Simulation summary

WC-type MoN (P-6m2, no. 187), Mg substitutional on Mo, 1 in 27 / r2SCAN+D3(BJ)-ATM (remark: doubtful) / ΔE$_{sub}$ -1.83 eV
intermetallic Zr$_{3}$In(0001) (P6$_{3}$/mmc, no. 194), 10.3 Å film / HSE06 / workfunction 4.00 eV
intermetallic IrAl$_{2}$(001) (Cmcm, no. 63), 7.1 Å film / r2SCAN / computed E$_{gap}$ 0.00 eV
CaCu3S3 (R-3), neutral S vacancy, 28-atom cell / r2SCAN / N(E) within ~0.4 eV of E$_{F}$ 0.461 states/eV per atom
ZrAg4 (Immm) / PBEsol / N(E) within ~0.2 eV of E$_{F}$ 0.442 states/eV per atom
Bi$_{2}$Ge$_{3}$O$_{9}$ (P6$_{3}$/m, no. 176), As substitutional on O (next to 1 Ge), 1 in 18 / HSE06 / length of lattice vector a 7.200 angstrom / lattice parameter c 10.49 angstrom / mean separation between the doped site and its nearest neighbour (NN) 2.369 angstrom / change in cell volume per atom 8.412 %
intermetallic NiCuSn$_{6}$ (R-3, no. 148) / HSE06 / N(E) within ~0.4 eV of E$_{F}$ 0.368 states/eV per atom
Al4GaNP4 (Imm2) / GFN1-xTB (tight binding) / bulk modulus B$_{0}$ 71 GPa